Within hybrid DFT (HSE06), the Al_Si–Al_Si pair in diamond cubic silicon (charge -1, spin 1/2, about D3d symmetry, nucleus: Si with 4 Si at 2.35 to 2.36 Å, 3.74 Å from the atom with the most spin, mean of 6 alike) (remark: the isotropic part lacks core polarization) is found to have a principal ²⁹Si hyperfine value (smallest in size) of -12.9 MHz, a principal ²⁹Si hyperfine value (middle in size) of -13.5 MHz and a principal ²⁹Si hyperfine value (largest in size) of -23.5 MHz.